{"compound": "the reaction Ru(PhEt)(chd)* → Ru(cyclo[C(CH2CH2)CHCHCHCHCH])(chd)* + H* on Ru(10-15) precovered with 11.8 H per nm²", "system": "1.69 nm² cell, PhEt: ethylbenzene, chd: 1,3-cyclohexadiene", "method": "r²SCAN+rVV10//rev-vdW-DF2", "remark": "the same calculation in rev-vdW-DF2 missed its lab check on clean surfaces' barriers", "difference in gas-referenced transition-state energy between the covered and clean surfaces (covered − clean) [eV]": 2.10}